Simulation summary

Crystal, Space group, Case, Functional, Remark, a_iso(⁶⁷Zn) [MHz], Axial hyperfine parameter b(⁶⁷Zn) (where A∥ = a + 2b) [MHz]
wurtzite ZnO, P63mc, "N on O's site next to N on O's site, charge +1, spin 1/2, about C1 symmetry, nucleus: Zn with 2 O at 1.98 to 2.00 Å, 1 N at 2.10 Å and 1 Zn at 2.57 Å, 2.81 Å from the atom with the most spin", PBEsol on HSE06 geometries, this charge is never the stable one; the isotropic part lacks core polarization, 22.0, 4.91
InGaZnO4, P2/m, "Al on Ga's site next to N on O's site, Ga and Zn ordered in rows, charge +2, spin 1/2, on the O site with 2 Ga and 2 Zn at a mean 1.99 Å, about Cs symmetry, nucleus: Zn with 3 O at 1.97 to 1.98 Å and 1 N at 2.12 Å, 2.12 Å from the atom with the most spin, mean of 2 alike", HSE, the isotropic part lacks core polarization, 18.7, 4.63